Within optB88-vdW//r2SCAN+rVV10, the reaction [C2H3O2]* + MoCp2H2 → H* + [C2H3O2]MoH(C5H5)2* (MoCp2H2 = bis(cyclopentadienyl)dihydridomolybdenum) at a full inhibitor layer of acetic acid (bound by AcOH → C2H3O2* + ½ H2; 5.6 per nm²), less one molecule per cell, on TiN(100) (clean surface) (in-plane cell area 1.78 nm²) (remark: not checked against measurements; a spectator ligand has slipped on or left its metal) is found to have a reaction energy (from the separated reactants to the adsorbed products) of 1.23 eV.
Within rev-vdW-DF2//r2SCAN+rVV10, the reaction MoO2Cl2 → MoO2Cl2* (between the inhibitors) at a full inhibitor layer of ethanethiol (bound by EtSH → C2H5S* + ½ H2; 5.9 per nm²) on bare (110) face of molybdenum (in-plane cell area 1.54 nm²) (remark: not checked against measurements; the inhibitors move aside, over an unknown barrier) is found to have a reaction energy (from the separated reactants to the adsorbed products) of -2.72 eV.
The etch step *ZnF + HCl(g) → *ZnF-Cl + H (on 1 F) (HCl splitting its H-Cl bond) on fluorinated wurtzite ZnO(0001), with 5.6 bridging F per nm² (reactant geometry around one O of the site: r(O-Zn) = 1.94, 2.01, 2.04, 2.05 Å, in-plane cell area 1.08 nm²) was studied in RPBE//r2SCAN+rVV10 (remark: not checked against measurements; the polar slab has an unscreened field), where its reaction energy (from the separated reactants to the product) equals -0.53 eV.
Within optB88-vdW//rev-vdW-DF2, the elementary step CH₃CCHC* + * → CH₂CCHC* + H* on Ru(10-11) (remark: not checked against measurements) is found to have a reaction energy (each species adsorbed separately) of -0.21 eV.
the splitting of cyclo[CH₂CH₂CH₂CH₂CH] into cyclo[CH₂CH₂CH₂CHCH] and atomic hydrogen on silicon-terminated IrSi(011) (all species adsorbed, axes b < a < c) was studied in rev-vdW-DF2 (remark: not checked against measurements), where its reaction energy (each species adsorbed separately) equals 0.35 eV.
Within rev-vdW-DF2, the elementary step CO₂* → CO* + O* on O-covered Ir(111) with 5.8 preadsorbed O atoms per nm² (slab cell with a surface area of 1.03 nm²) (remark: not checked against measurements) is found to have a reaction energy (each species adsorbed separately) of -0.25 eV.
the reaction Rh(CH2CHCH)(CO)2* → Rh(CO)2* + CH2CHCH* on Rh(111) precovered with 9.9 O per nm² (1.01 nm² cell) was studied in r2SCAN+rVV10//rev-vdW-DF2 (remark: this method puts whole depositions too far uphill; the layer rearranges into a higher form than its reference, and a lower one may exist; the search may have missed a lower arrangement of the layer; the slab's lower magnetic state isn't used), where its reaction energy (each species adsorbed separately) equals -0.07 eV.
Within optB88-vdW//rev-vdW-DF2, SiH₂F₂(ads) → SiHF₂(ads) + H(ads) on C54-TiSi₂(131) (Si/Ti termination, a < b < c) (remark: not checked against measurements) is found to have a reaction energy (each species adsorbed separately) of -0.46 eV.
Within rev-vdW-DF2, cleavage of hydrogen from surface-bound CHNH, with HCN and H both staying adsorbed, on tetragonal MoSi₂(112) terminated by silicon (remark: not checked against measurements; the surface itself rearranges) is found to have a reaction energy (each species adsorbed separately) of -0.45 eV.
Within HSE06-D3(BJ)//r2SCAN+rVV10, the reaction F* + MoCl5 → Cl* + MoFCl4 on amorphous Si₃N₄ with F and NH surface densities of 4.3 and 4.3 nm⁻², respectively (in-plane cell area 1.16 nm²) (remark: not checked against measurements; its edge-sharing tetrahedra may be unusually reactive; one patch of a glass that a learned potential made; the slab has a lower form) is found to have a reaction energy (from the separated reactants to the adsorbed products) of -0.27 eV, a reaction energy (from the separated reactants to the separated products) of 0.42 eV and a desorption energy of the gaseous product of 0.69 eV.
Within r2SCAN+rVV10, the reaction MoOCl4 → MoOCl3* + Cl* at a full inhibitor layer of trimethoxy(propyl)silane (bound by Si(nPr)(OMe)3 → SiC5H13O2* + CH2O* + ½ H2; 2.0 per nm²), less one molecule per cell, on bare (110) face of tungsten (in-plane cell area 1.48 nm²) (remark: not checked against measurements; other bonds change too; the reference layer relaxed to a lower form) is found to have a reaction energy (from the separated reactants to the adsorbed products) of -7.05 eV.
The reaction [C4H10N]* + Hf(NMe2)4 → NMe2* + [C4H10N]Hf(NMe2)3 (Hf(NMe2)4 = tetrakis(dimethylamido)hafnium) at a full inhibitor layer of butylamine (bound by BuNH2 + OH* → C4H10N* + H2O; 4.2 per nm²), less one molecule per cell, on non-crystalline HfO₂ with 6.7 surface OH groups per square nanometer (in-plane cell area 1.19 nm²) was studied in optB88-vdW//r2SCAN+rVV10 (remark: not checked against measurements; one patch of a glass that a learned potential made), where its reaction energy (from the separated reactants to the separated products) equals 0.44 eV.
Within rev-vdW-DF2, the formation of Al(CH₃CH(CH₂)CH₃)3F* and TiF₃* from Al(CH₃CH(CH₂)CH₃)3* and TiF₄* on the Al termination of γ-TiAl(110) (remark: this method puts whole depositions too far uphill) is found to have a reaction energy (each species adsorbed separately) of 0.25 eV.
Within RPBE//rev-vdW-DF2, the elementary step CF₃C(O)₂CHC(O)CF(O)O* + * → CF₃C(O)₂CHC(O)CFO* + O* on Cu(111) (remark: not checked against measurements) is found to have a reaction energy (each species adsorbed separately) of -0.89 eV.
The reaction Si-C + H2O → Si-OH + H-C of one molecule with one Si-C bond in hydrogenated amorphous silicon carbonitride (SiCN:H) with 39% H (modelled as Si36N22C28H54) (at one 1.91 Å bond picked for a low transition state, with the attacked Si bonded to 1 N and 3 C, and the leaving C to 4 Si at angles of 99°, 102° and 108° to the bond) was studied in r2SCAN on r2SCAN+rVV10 geometries (remark: the same calculation in r2SCAN+rVV10 missed its lab check on reaction energies; the glass is a bond-switching model), where its reaction energy (from the free gas and the empty glass, negative if favourable) equals -0.10 eV.
Within rev-vdW-DF2, the decomposition of surface-bound cyclopentadienyl into an adsorbed CCHCHCHCH ring and one hydrogen adatom on the aluminum-terminated (110) face of Al₃Ti (remark: not checked against measurements) is found to have a reaction energy (each species adsorbed separately) of 0.50 eV.
Within rev-vdW-DF2, the reaction Al(CH3)3Cl* + RuCl(CO)3* → Ru(CH3)Cl(CO)3* + Al(CH3)2Cl* on Al-terminated RuAl(100) (remark: this method puts whole depositions too far uphill; an adsorbate has partly split) is found to have a reaction energy (each species adsorbed separately) of 0.74 eV.
The reaction [C6H4N3]* + MoO2Cl2 → Cl* + [C6H4N3]MoO2Cl at a full inhibitor layer of benzotriazole (bound by benzotriazole + OH* → C6H4N3* + H2O; 3.6 per nm²) on non-crystalline Al₂O₃ with 7.2 surface OH groups per square nanometer (in-plane cell area 1.11 nm²) was studied in ωB97M-V//r2SCAN+rVV10 (remark: not checked against measurements; one patch of a glass that a learned potential made; the slab has a lower form), where its reaction energy (from the separated reactants to the adsorbed products) equals -0.32 eV and its reaction energy (from the separated reactants to the separated products) equals 0.96 eV.
Within optB88-vdW//rev-vdW-DF2, the reaction TiCpCl3* → TiCl3* + (Cp)* on Si-terminated TiSi(210) (axes b < c < a) (remark: this method puts whole depositions too far uphill) is found to have a reaction energy (each species adsorbed separately) of -0.29 eV.
The reaction O-Zr(NMe2)3* → O-Zr(NMe2)(NMeCH2)* + HNMe2 (hydrogen transfer between ligands; following O-H* + Zr(NMe2)4 → O-Zr(NMe2)3* + HNMe2; the grafted Zr is bonded to one O and one OH of the surface) on alpha-cristobalite SiO₂ (101) surface, single silanol coverage 4.9 /nm² (in-plane supercell area 1.63 nm²) was studied in RPBE//r2SCAN+rVV10 (remark: not checked against measurements; other bonds change too), where its reaction energy (to the separated products) equals 0.59 eV, its reaction energy (to the adsorbed products, before desorption) equals 0.59 eV and its desorption energy of the gaseous product equals 0.00 eV.
The etch step *ZrCl + *O + HCl(g) → *ZrCl-Cl + *O-H (HCl splitting its H-Cl bond; once the site has reacted with 1 HCl) on ZrO₂(-111) (monoclinic phase, bare surface) (1.33 nm² slab cell) was studied in r2SCAN+rVV10 (remark: not checked against measurements), where its reaction energy (from the separated reactants to the product) equals -0.84 eV.
The etch step H(g) → H (on the site's own Si), with the surface's Ge-Si parted (the first reaction of H• near the Si-Ge dimer bond of (*Ge)2(*GeH)SiH; Ge in place of three of the site's Si neighbours) on Si(100)-(2×1), with one H on each dimer atom (1.18 nm² cell) was studied in rev-vdW-DF2//r2SCAN+rVV10 (remark: not checked against measurements), where its reaction energy (from the separated reactants to the product) equals -1.28 eV.
the elementary step C₂H₅* → CH₃* + CH₂* on HfN(100) with mixed Hf/N termination was studied in optB88-vdW//rev-vdW-DF2 (remark: not checked against measurements; the program warned about an electronic state), where its reaction energy (each species adsorbed separately) equals 0.29 eV.
Within r2SCAN+rVV10//rev-vdW-DF2, the reaction Ru(Me-amd)2* → Ru(Me-amd)* + Me-amd* on Ru/Si-terminated CsCl-type RuSi(110) (Me-amd: N,N'-dimethylacetamidinate) (remark: this method puts whole depositions too far uphill) is found to have a reaction energy (each species adsorbed separately) of 0.73 eV.